CuRhSnS$_4$ (Imma), p-type carriers by HSE06 with spin–orbit coupling → S (900 K, doping 1e+18 cm⁻³) 789 μV/K, S (900 K, doping 1e+19 cm⁻³) 592 μV/K, S (900 K, doping 1e+20 cm⁻³) 395 μV/K, S (900 K, doping 1e+21 cm⁻³) 208 μV/K
Hf2N2S (Immm), electrons by HSE06 with spin–orbit coupling → S (900 K, doping 1e+18 cm⁻³) -724 μV/K, S (900 K, doping 1e+19 cm⁻³) -526 μV/K, S (900 K, doping 1e+20 cm⁻³) -332 μV/K, S (900 K, doping 1e+21 cm⁻³) -164 μV/K